Simulation summary

| crystal | symmetry | system | method | result |
|---|---|---|---|---|
| Ga3V3N8 | P-6 | +2% biaxial strain in the (0001) plane | PET-OMAD-S (machine-learned potential) | cell volume per atom 13.1 Å³ per atom |
| tetragonal O₉Pb₃SnTi₂ | #99 | (001) in-plane biaxial strain of -0.75% | DFT (PBEsol) | lattice strain perpendicular to the (001) planes 2.240 % |
| cubic MoOsTa₂ | #225 | (001) in-plane biaxial strain of -1.5% | DFT (PBEsol) | cell volume per atom 15.6 Å³ per atom |
| ZrTaNbN3 | Imm2 | - | PET-OMat-S (machine-learned potential) | cell volume per atom 11.3 Å³ per atom |